| Formula | Space group | System | Theory | Remark | Energy of formation [eV] |
|---|---|---|---|---|---|
| VRuCoSi3 | R3m | neutral V interstitial, 24-atom cell, from the pure elements | OFR2 | doubtful: it includes the strain energy of another functional's geometry | -1.53 |
| monoclinic Hf3TaNb3C7 | Cm | neutral C-site vacancy (site 7 of 7), 42-atom cell, from the pure elements | rVV10 | doubtful: it includes the strain energy of another functional's geometry | -0.02 |